First-principles data

* a shorted capacitor of wurtzite ZnO (0001) between Mo-ended MoN(0001) electrodes, 8 cation planes thick, NiAs-type MoN strained to fit the film, single domain: r2SCAN+rVV10 (remark: not checked against measurements; an interface reacted; a band edge is near the Fermi level in r2SCAN+rVV10, so carriers may spill into the film) zero-field Pz of the mid-film structure (layered hexagonal reference) 84.6 μC/cm², electric displacement D at the film center 84.0 μC/cm²
* product complex of the gas-phase protolysis Ir(acac)(CO)2 + CH3SH → Ir(CH3S)(CO)2 + Hacac, singlet; Hacac: acetylacetone (enol), acac: acetylacetonate: ωB97X-D3(BJ) ΔS(298 K, 1 bar) relative to separated reactants -152.8 J/(mol K), Hirshfeld charge of the first reactant fragment 0.07 e